First-principles data

rev-vdW-DF2 gives SiMe3(OH) adsorbed on bare Cu(111) (coverage 1.14 per nm², intact) (remark: the same calculation in r2SCAN+rVV10 missed its lab check) an adsorption energy, defined as E(adsorbate/surface) − E(surface) − E(free adsorbate) of -0.56 eV.
r2SCAN+rVV10 predicts that HCl-adsorbed α-quartz SiO2 (0001) surface, 9.7 geminal silanol groups/nm² (non-dissociative adsorption, θ = 0.70 nm⁻²) (remark: this method missed its lab check) has an adsorption energy, defined as E(adsorbate/surface) − E(surface) − E(free adsorbate) of -0.31 eV.
RPBE-D3//r2SCAN+rVV10 predicts that adsorbed H2S on the hydroxylated (001) surface of monoclinic ZrO2, with 7.5 bridging OH groups per nm² (non-dissociative adsorption, θ = 0.93 nm⁻²) (remark: not checked against measurements) has an adsorption energy, defined as E(adsorbate/surface) − E(surface) − E(free adsorbate) of -0.40 eV.
RPBE-D3//r2SCAN+rVV10 gives acetic acid adsorbed on fluorinated rutile SnO2(110), with 4.7 terminal F and 4.7 bridging F per nm² (non-dissociative adsorption, θ = 0.78 nm⁻²) (remark: not checked against measurements; depends on the slab's thickness) an adsorption energy, defined as E(adsorbate/surface) − E(surface) − E(free adsorbate) of -0.44 eV.
vdW-DF2 predicts that HfI4 on the bare molybdenum (110) surface (non-dissociative adsorption, θ = 0.89 nm⁻²) (remark: the same calculation in r2SCAN+rVV10 missed its lab check; partly dissociated, with a bond stretched by over 18%) has an adsorption energy, defined as E(adsorbate/surface) − E(surface) − E(free adsorbate) of -3.03 eV.
r2SCAN+rVV10 gives BuSH adsorbed on bare cubic TaN(100), distorted (non-dissociative adsorption, θ = 0.65 nm⁻²) (remark: this method missed its lab check; the thin slab distorts; the surface is metastable, as it has a lower form) an adsorption energy, defined as E(adsorbate/surface) − E(surface) − E(free adsorbate) of -1.38 eV.
r2SCAN+rVV10 gives SiMe3F adsorbed on Ru(0001), with a full layer of H in fcc hollows (non-dissociative adsorption, θ = 0.99 nm⁻²) (remark: not checked against measurements) an adsorption energy, defined as E(adsorbate/surface) − E(surface) − E(free adsorbate) of -0.40 eV.
RPA+rSE@PBEsol//r2SCAN+rVV10 gives SiCl4 adsorption on chlorinated rutile-phase TiO2(110) (2.6 Cl_t and 2.6 Cl_br per nm²) (non-dissociative adsorption, θ = 0.87 nm⁻²) (remark: not checked against measurements; depends on the slab's thickness) an adsorption energy, defined as E(adsorbate/surface) − E(surface) − E(free adsorbate) of -0.58 eV.
rev-vdW-DF2 gives Si2H6 adsorbed on Ir(111) precovered with 13.6 F per nm² (1.03 nm² cell) (remark: this method missed its lab check on clean surfaces; an adsorbed state may be short-lived; it may split as it lands) an energy of adsorption (negative = exothermic) of -2.61 eV.
r2SCAN+rVV10//rev-vdW-DF2 predicts that cyclo[CH2CH2CH2CH2CH2CH2CHCH] adsorbed on θ-phase CuAl2(001) with Al termination (remark: the same calculation in rev-vdW-DF2 missed its lab check) has an energy of adsorption (negative = exothermic) of -1.38 eV and a reaction energy of formation from gaseous CH4 and gaseous H2 of 6.35 eV.
r2SCAN+rVV10 predicts that AlEt3 adsorbed on bare NiSi(010), in the setting Pnma, whose b is the shortest axis (non-dissociative adsorption, θ = 0.89 nm⁻²) (remark: not checked against measurements; the thin slab distorts; counts from the monomer, though the vapour can be largely dimers; the surface is metastable, as it has a lower form; at best metastable, as a reacted form is lower in r2SCAN+rVV10) has an adsorption energy, defined as E(adsorbate/surface) − E(surface) − E(free adsorbate) of -1.75 eV.
rev-vdW-DF2//r2SCAN+rVV10 predicts that HCl adsorbed on 4H-SiC(000-1), with one H on each top C atom (coverage 1.02 per nm², intact) (remark: not checked against measurements) has an adsorption energy, defined as E(adsorbate/surface) − E(surface) − E(free adsorbate) of -0.16 eV.
RPA@PBEsol//r2SCAN+rVV10 gives HF adsorbed on Ge(100)-(2×1), with one Cl on each dimer atom (coverage 0.78 per nm², intact) (remark: not checked against measurements) an adsorption energy, defined as E(adsorbate/surface) − E(surface) − E(free adsorbate) of -0.26 eV.
RPA@PBEsol//r2SCAN+rVV10 predicts that EtOH adsorbed on Si(100)-(2×1), with one OH and one H on each dimer, and every OH on the same side of the row (non-dissociative adsorption, θ = 0.85 nm⁻²) (remark: not checked against measurements) has an adsorption energy, defined as E(adsorbate/surface) − E(surface) − E(free adsorbate) of -0.65 eV.
r2SCAN+rVV10//rev-vdW-DF2 gives Al(N(CH3)2)2(acac)/CoAl(110) (Al/Co-terminated) (acac: acetylacetonate) (remark: the same calculation in rev-vdW-DF2 missed its lab check; the slab's lower magnetic state isn't used) an energy of adsorption (negative = exothermic) of -2.99 eV and a formation energy w.r.t. Al(s) + CH4(g) + H2O(g) + NH3(g) + H2(g) of 4.91 eV.
r2SCAN+rVV10 gives Ta(NtBu)(NEt2)3 adsorbed on β-Si3N4(0001) with 6.0 NH2 and 6.0 NH per nm² (coverage 0.67 per nm², intact) (remark: not checked against measurements) an adsorption energy, defined as E(adsorbate/surface) − E(surface) − E(free adsorbate) of -0.98 eV.
rev-vdW-DF2//r2SCAN+rVV10 predicts that Hf(NMe2)4 adsorbed on diamond(100)-(2×1), with one H on each dimer atom (coverage 0.99 per nm², intact) (remark: not checked against measurements) has an adsorption energy, defined as E(adsorbate/surface) − E(surface) − E(free adsorbate) of -0.61 eV.
r2SCAN+rVV10 predicts that NH3 adsorbed on tetragonal SrTiO3(001) with a hydroxylated SrO termination carrying 3.3 OH shared between two Sr atoms and 3.3 lattice OH per square nanometre (non-dissociative adsorption, θ = 0.83 nm⁻²) (remark: not checked against measurements; the real surface's reconstruction is left out; the surface is metastable, as it has a lower form) has an adsorption energy, defined as E(adsorbate/surface) − E(surface) − E(free adsorbate) of -0.67 eV.
r2SCAN+rVV10//rev-vdW-DF2 predicts that Co(acac)3 adsorbed on Co/Si-terminated CoSi(100) precovered with 15.4 Si per nm² (1.56 nm² cell, acac: acetylacetonate) (remark: the same calculation in rev-vdW-DF2 missed its lab check on clean surfaces; the surface itself rearranges; the energy of spin polarization is rev-vdW-DF2's; the layer is metastable; the slab's lower magnetic state isn't used) has an energy of adsorption (negative = exothermic) of -1.17 eV and a ΔΔE_ads vs. clean surface (positive = weaker binding) of 1.38 eV.
RPBE//rev-vdW-DF2 predicts that N(CH3)3* on AlF-precovered Rh(111), 11.9 AlF nm⁻² (surface cell area 1.01 nm²) (remark: the same calculation in rev-vdW-DF2 missed its lab check on clean surfaces; the search may have missed a lower arrangement of the layer) has an energy of adsorption (negative = exothermic) of 0.11 eV.
ωB97M-V//r2SCAN+rVV10 predicts that HCl adsorbed on amorphous Al2O3 with 7.2 F per nm² (coverage 0.90 per nm², intact) (remark: not checked against measurements; one small patch, and a learned potential made the glass; the surface is metastable, as it has a lower form; a bond of the surface opens) has an adsorption energy, defined as E(adsorbate/surface) − E(surface) − E(free adsorbate) of -0.59 eV.
HSE06-D3//r2SCAN+rVV10 predicts that RuO4 adsorbed on amorphous Si2N2O with 1.7 NH2, 3.4 OH and 3.4 NH per nm² (coverage 0.85 per nm², intact) (remark: not checked against measurements; the gap nearly closes, so it's sensitive to the cell and method; one small patch, and a learned potential made the glass; the surface is metastable, as it has a lower form; at best metastable, as a reacted form is lower in r2SCAN+rVV10) has an adsorption energy, defined as E(adsorbate/surface) − E(surface) − E(free adsorbate) of -0.55 eV.
RPBE-D3//r2SCAN+rVV10 gives acetone adsorbed on fluorinated monoclinic HfO2(-111), with 18.3 F per nm² (coverage 0.76 per nm², intact) (remark: not checked against measurements; the surface is metastable, as it has a lower form; a bond of the surface opens) an adsorption energy, defined as E(adsorbate/surface) − E(surface) − E(free adsorbate) of -0.96 eV.
r2SCAN+rVV10 gives GaEt3 adsorbed on fluorinated bixbyite In2O3(111), with 10.1 F per nm² (non-dissociative adsorption, θ = 0.56 nm⁻²) (remark: not checked against measurements; the gap nearly closes, so it's sensitive to the cell and method; one of several forms of this termination; at best metastable, as a reacted form is lower in r2SCAN+rVV10) an adsorption energy, defined as E(adsorbate/surface) − E(surface) − E(free adsorbate) of -1.39 eV.